Compound, Space group, Case, Theory, Remark, Result
bulk LaF3, P-3c1, etch reaction LaF3(s) + 2 CF3COOH(g) → LaF(CF3COO)2(g) + 2 HF(g), ωB97M-V//r2SCAN+rVV10, only r2SCAN+rVV10 has a lab check's verdict, energy change of the overall reaction per etched atom 4.26 eV
zinc-blende InP, #216, "interstitial In, total magnetization (μB): 0 for q = +3, 1 for q = +2", HISS, such values missed their lab check, emission linewidth at 0 K for electron capture by the +3 charge state 0.17 eV; FWHM at 0 K of the luminescence from hole capture by a centre of charge +2 0.19 eV